CoV (Pm-3m), (110) surface, film thickness 10.1 Å
functional: N12
DOS near EF (about ±0.2 eV): 1.357 states/eV per atom
spin polarization near the Fermi level: 42.53 %
maximum site-projected spin moment: 1.205 μ_B

Pd2Au8Ag, (110) thin film, slab thickness of about 8 Å, indexed in the ordered cell, Au atoms nearest the surface replaced with Hg
functional: hybrid DFT (HSE06)
remark: doubtful
DOS near EF (about ±0.2 eV): 0.239 states/eV per atom

WCr (Pm-3m), (110) surface, film thickness 6.4 Å
functional: DFT (r2SCAN)
DOS near EF (about ±0.2 eV): 0.986 states/eV per atom

ScMnGe (P4/nmm), (001) surface, film thickness 13.4 Å
functional: hybrid DFT (HSE06)
DOS near EF (about ±0.2 eV): 0.292 states/eV per atom
spin polarization near the Fermi level: -65.17 %
maximum site-projected spin moment: 3.827 μ_B